1. NiAs-type cobalt monosulfide [P63/mmc, #194], (10-10) face, 14.3 Å film: MS-PBEl electronic density of states near the Fermi level (within about 0.2 eV) 0.551 states/eV per atom
2. trigonal CdHgTe2 [P3m1, #156], (11-20) face, 4.6 Å film: PBEsol surface energy per unit area 0.17 J m⁻²
3. monoclinic InGa2AlS6 [C2/c, #15], In_Al (q = 0), 40-atom cell, from the pure elements: PBEsol formation energy E_f 1.28 eV
4. CdIn2O4 [I41/amd], Ag substituting for Cd, 1 in 4: r²SCAN net spin magnetization integrated over the cell 1 μ_B, maximum local spin moment 0.357 μ_B